LAK on r²SCAN geometries run on amorphous InGaZnO4 of low density (5.24 g/cm³), O atom (bonded to 2 Ga and 1 Zn; 2.28 Å from the defect) at interstitial H (charge -1; as a hydroxyl; nearest metals Zn at 2.4 Å, Ga at 2.6 Å, In at 2.6 Å, In at 2.7 Å and Ga at 2.9 Å) (remark: such values missed their lab check; a learned potential made the glass; metals trap two of the electrons, and in HSE06 such forms are almost never as stable as charge +1) finished: NQCC C_Q for ¹⁷O = 4.47 MHz